ordered GeS0.5Se0.5 (P21/m, no. 11), uniaxially strained by +0.75% along [010]
functional: rev-vdW-DF2
V/N: 22 A^3/atom

SiS2 (P21/c, no. 14)
functional: PBE+D3
theoretical electronic band gap: 2.9 eV